r²SCAN, against HSE06's band edges run on ZnSnAsP in I2₁2₁2₁, Hᵢ defect finished: defect donor level below the conduction band edge = 0.17 eV, deepest defect energy level (above the VBM or below the CBM, whichever is closer) = 0.17 eV, acceptor level above the VBM = 0.97 eV, formation energy of H_i⁺ at the VBM = 0.85 eV